Crystal  Case  Functional  Remark  Result
a-SiO<sub>2</sub> between two TaN(001) contacts (4.0 extra O/nm²)  Ta atom (bonded to 6 N at 2.13 to 2.35 Å; 1.9 Å into the electrode from the electrode's outer plane) in a stack  PBEsol ΔSCF on r2SCAN geometries  atoms' shifts narrowly missed their lab check; one small model of the interface  E<sub>B</sub>^F(Ta 4f, solid) − E<sub>B</sub>^V(Ta 4f, TaF<sub>5</sub> gas) -11.61 eV; Ta 4f core-level shift relative to the mean binding energy inside the electrode -0.25 eV; Ta 4f BE shift due to initial-state effects, relative to the average BE inside the electrode -0.31 eV; Ta 4f BE shift due to final-state effects, relative to the mean BE inside the electrode 0.06 eV
amorphous HfO2 between TaN(001) electrodes with 4.8 more O per nm²  Ta atom (bonded to 2 O at 2.01 to 2.05 Å and 5 N at 2.22 to 2.26 Å; in the electrode's outer plane) in a stack  PBEsol ΔSCF on r2SCAN geometries  atoms' shifts narrowly missed their lab check; one small model of the interface; the stack has a lower, rebuilt form  E<sub>B</sub>^F(Ta 4f, solid) − E<sub>B</sub>^V(Ta 4f, TaF<sub>5</sub> gas) -10.32 eV; Ta 4f core-level shift relative to the mean binding energy inside the electrode 1.07 eV; Ta 4f BE shift due to initial-state effects, relative to the average BE inside the electrode 1.11 eV; Ta 4f BE shift due to final-state effects, relative to the mean BE inside the electrode -0.04 eV
monoclinic HfO<sub>2</sub>(001) sandwiched between TaC(001) electrodes  Ta atom (bonded to 1 O at 2.19 Å and 5 C at 2.20 to 2.30 Å; in the electrode's outer plane) in a stack  PBEsol ΔSCF on r2SCAN geometries  atoms' shifts narrowly missed their lab check; one small model of the interface  E<sub>B</sub>^F(Ta 4f, solid) − E<sub>B</sub>^V(Ta 4f, TaF<sub>5</sub> gas) -11.46 eV; Ta 4f core-level shift relative to the mean binding energy inside the electrode 0.14 eV; Ta 4f BE shift due to initial-state effects, relative to the average BE inside the electrode 0.17 eV; Ta 4f BE shift due to final-state effects, relative to the mean BE inside the electrode -0.03 eV
a-Al<sub>2</sub>O<sub>3</sub> between two TaN(001) contacts (4.8 extra O/nm²)  Ta atom (bonded to 1 O at 1.85 Å and 5 N at 2.06 to 2.31 Å; in the electrode's outer plane) in a stack  LAK ΔSCF on r2SCAN geometries  atoms' shifts narrowly missed their lab check; one small model of the interface; the stack has a lower, rebuilt form  E<sub>B</sub>^F(Ta 4f, solid) − E<sub>B</sub>^V(Ta 4f, TaF<sub>5</sub> gas) -10.81 eV; Ta 4f core-level shift relative to the mean binding energy inside the electrode 0.83 eV